Formula, Symmetry, Case, Theory, Remark, Result
TiAl/ZnTe(001) contact, -, -, r²SCAN, -, interface energy per unit area 0.730 J/m2
FeAl6(001) [Cmcm]/ZnS(110) [F-43m], -, -, r²SCAN+rVV10, -, shortest distance across the interface 2.30 Å; potential step due to the interface dipole -0.0716 eV
CNb2S MAX phase, P6_3/mmc, -, r²SCAN, -, volume per atom 13.8 A^3/atom
"GaAsSb (Sb content 31.25%)/In0.0625Al0.875Ga0.0625As heterostructure, pseudomorphic on In0.125Al0.875As(001)", -, -, HSE06 with spin–orbit coupling, -, conduction band discontinuity ΔEc (positive if higher in In0.0625Al0.875Ga0.0625As) 0.165 eV; valence band discontinuity ΔEv (positive if higher in GaAs0.6875Sb0.3125) 0.893 eV; calculated band gap of GaAs0.6875Sb0.3125 0.867 eV; calculated band gap of In0.0625Al0.875Ga0.0625As 1.93 eV
Pmc21 ScAlN2(100) [wurtzite (11-20)] on F-43m InSb(110), -, -, r²SCAN+rVV10 with HSE06 band edges, -, valence band discontinuity ΔEv (positive if higher in ScAlN2) -1.63 eV; conduction band discontinuity ΔEc (positive if higher in ScAlN2) 2.49 eV
NdSb(100) [Fm-3m]/ZnSb2O6(100) [P4_2/mnm], -, -, r²SCAN+rVV10 with HSE06 band edges, this method failed a lab check: a barrier's change between two metals on one substrate; 4f levels left out, Schottky barrier height for electrons -0.237 eV; Schottky barrier height for holes 3.05 eV
Tm(10-11) [P6_3/mmc]/ScPtSb(110) [F-43m], -, -, r²SCAN+rVV10 with HSE06 band edges, this method failed a lab check: a barrier's change between two metals on one substrate; 4f levels left out, Schottky barrier height for electrons 0.700 eV; Schottky barrier height for holes 0.0769 eV
W(110) [Im-3m]/SrSb2O6(10-11) [P-31m], -, -, r²SCAN+rVV10, -, shortest distance across the interface 2.00 Å; potential step due to the interface dipole 0.897 eV
GaN(10-10) [P6_3mc]/ScN(100) [Fm-3m] interface, -, -, r²SCAN+rVV10 with HSE06 band edges, -, valence band discontinuity ΔEv (positive if higher in GaN) -1.23 eV; conduction band discontinuity ΔEc (positive if higher in GaN) 1.04 eV
"In0.1875Ga0.8125As0.625Sb0.375/In0.0625Al0.5625Ga0.375As0.4375Sb0.5625 heterostructure, pseudomorphic on InP(001)", -, -, HSE06 with spin–orbit coupling, -, conduction band discontinuity ΔEc (positive if higher in In0.0625Al0.5625Ga0.375As0.4375Sb0.5625) 0.711 eV; valence band discontinuity ΔEv (positive if higher in In0.1875Ga0.8125As0.625Sb0.375) 0.132 eV; calculated band gap of In0.1875Ga0.8125As0.625Sb0.375 0.552 eV; calculated band gap of In0.0625Al0.5625Ga0.375As0.4375Sb0.5625 1.40 eV
Al3IrNi2Y3, P-62m, -, r²SCAN, -, net magnetization 0.00 Bohr magnetons per atom
"La0.5Y0.5ScO3/Sr0.5Pb0.5HfO3 heterostructure, pseudomorphic on Sr0.5Pb0.5HfO3(001)", -, -, a dielectric-dependent hybrid with spin–orbit coupling, -, valence band discontinuity ΔEv (positive if higher in La0.5Y0.5ScO3) -0.634 eV; calculated band gap of La0.5Y0.5ScO3 6.06 eV; calculated band gap of Sr0.5Pb0.5HfO3 4.27 eV
KTaO3(100) [Pm-3m]/BaTiO3(100) [P4mm], -, -, r²SCAN+rVV10, -, work of separation 1.18 J/m2; shortest distance across the interface 2.00 Å; potential step due to the interface dipole -2.67 eV
Ru(0001) [P6_3/mmc]/SrF2(111) [Fm-3m], -, -, r²SCAN+rVV10 with HSE06 band edges, this method failed a lab check: a barrier's change between two metals on one substrate, Schottky barrier height for electrons 3.36 eV; Schottky barrier height for holes 5.71 eV
InAs/In0.25Al0.75As0.5Sb0.5 on In0.75Al0.25As(001), -, -, HSE06 with spin–orbit coupling, -, conduction band discontinuity ΔEc (positive if higher in In0.25Al0.75As0.5Sb0.5) 1.22 eV; valence band discontinuity ΔEv (positive if higher in InAs) 0.00355 eV; calculated band gap of InAs 0.316 eV; calculated band gap of In0.25Al0.75As0.5Sb0.5 1.54 eV
"HgZnTe (Hg content 68.75%)/MgTe heterostructure, pseudomorphic on CdTe(001)", -, -, HSE06 with spin–orbit coupling, -, conduction band discontinuity ΔEc (positive if higher in MgTe) 1.72 eV; valence band discontinuity ΔEv (positive if higher in Hg0.6875Zn0.3125Te) 1.04 eV; calculated band gap of Hg0.6875Zn0.3125Te 0.176 eV; calculated band gap of MgTe 2.93 eV
AgGa3Lu2, P3m1, (0001) facet, r²SCAN, -, γ_surf 1.35 J/m2
Pt(110) [Fm-3m]/AlInP2(100) [P-4m2] [zincblende (110)], -, -, r²SCAN+rVV10, -, shortest distance across the interface 2.28 Å; potential step due to the interface dipole 0.448 eV
InGaAs2(100) [P-4m2] [zincblende (110)]/AlInAs2(100) [P-4m2] [zincblende (110)], -, -, r²SCAN+rVV10, -, work of separation 1.73 J/m2; shortest distance across the interface 2.45 Å; potential step due to the interface dipole 0.0421 eV
Fe(110) [Im-3m]/CaCO3(10-11) [R-3c], -, -, r²SCAN+rVV10 with HSE06 band edges, this method failed a lab check: a barrier's change between two metals on one substrate, Schottky barrier height for electrons 3.05 eV; Schottky barrier height for holes 4.09 eV
SrWO4(001) [I4_1/a]/Cu2ZnGeS4(001) [I-42m], -, -, r²SCAN+rVV10, -, work of separation 0.668 J/m2; shortest distance across the interface 2.21 Å; potential step due to the interface dipole -0.686 eV
ScTaO4(110) [P2/c]/MgSe2(110) [Pa-3], -, -, r²SCAN+rVV10, -, work of separation 0.839 J/m2; shortest distance across the interface 2.02 Å; potential step due to the interface dipole -0.438 eV
Ni4P4Ta5, I4/m, -, r²SCAN, -, mass per unit volume 12.25 g/cm³; energy above the convex hull of competing phases -49 meV atom⁻¹; cohesion energy 6.38 eV per atom; total DOS at the Fermi energy 0.35 per eV per atom
"SiGe (Ge content 90.625%)/SiGe (Ge content 62.5%) heterostructure, pseudomorphic on Ge(001)", -, -, HSE06 with spin–orbit coupling, -, conduction band discontinuity ΔEc (positive if higher in Si0.375Ge0.625) -0.218 eV; valence band discontinuity ΔEv (positive if higher in Si0.09375Ge0.90625) 0.161 eV; calculated band gap of Si0.09375Ge0.90625 0.776 eV; calculated band gap of Si0.375Ge0.625 0.719 eV